TiBr4 [Pa-3] was studied in rev-vdW-DF2, where its shortest bromine-titanium distance equals 2.329 Å.

Within rev-vdW-DF2, TiBr3 [R-3] (remark: has imaginary modes; open d shells are described poorly without a U) is found to have a shortest bromine-titanium distance of 2.575 Å.